TASK predicts that vacant N site near the boundary between Si₃N₄ and GaN(11̄00) (at a depth of 2.5 Å in amorphous Si₃N₄ from interface 2, 3-fold coordinated by Si) (remark: one site in one model; one charge is only metastable; the glass itself may hold the carrier; not converged with the cell's size; the same calculation in HSE06 missed its lab check) has a transition level above valence band of GaN (+3/+1) of 0.70 eV.
TASK gives vacant N site near the boundary between Al₂O₃ and GaN(0001) (depth 4.1 Å in the GaN, Ga-polar (0001) face against Al₂O₃, interface 1) (remark: one site in one model; one charge is only metastable; the same calculation in HSE06 missed its lab check) a transition level above valence band of GaN (+3/+1) of -0.06 eV and a transition level above valence band of GaN (+2/+1) of -0.14 eV.
TASK gives an O vacancy with added H near the interface of SiO2 on the polar faces of GaN (1.4 Å into the amorphous SiO2 from interface 2, the N face, (000-1), of GaN against SiO2) (remark: one site in one model; a metastable level in HSE06; its depth differs with its charge; the same calculation in HSE06 missed its lab check) a transition level above valence band of GaN (0/-1) of 2.32 eV.